Computed values

r2SCAN+rVV10 gives O7Pb3Ti2 (space group No. 36) a density of 8.44 g/cm³ and a cohesive energy of 5.60 eV/atom.